Computed values

[r2SCAN+rVV10] α-cristobalite SiO2(101) with 4.9 single silanols per nm², etch step (*CH2)2(*O)SiF + HCl(g) → (*CH2)2SiClF + *OH (HCl breaking the Si-O back bond; CH2 in place of two of the site's O neighbours), 1.63 nm² cell (remark: this method missed its lab check on barriers; a higher saddle may lie on the way; the saddle covers only a later part of the step; the saddle covers only part of the step): reaction barrier measured from the adsorbed initial state = 2.05 eV, E(TS) − E(separated reactants) = 1.53 eV, reverse barrier height = 1.08 eV
[rev-vdW-DF2//r2SCAN+rVV10] mono-H-terminated Si(100)-(2×1) (one H bonded to each dimer atom), etch step (*O)2(*SiH)SiF + HF(g) → (*O)2SiF2 + *SiH2 (HF breaking the Si-Si dimer bond; O inserted in two of its back bonds), 1.18 nm² cell (remark: r2SCAN+rVV10 missed its lab check on barriers): reaction barrier with respect to the adsorbed reactant = 1.51 eV, energy of the transition state relative to the isolated reactants = 1.26 eV, activation energy of the reverse reaction = 3.08 eV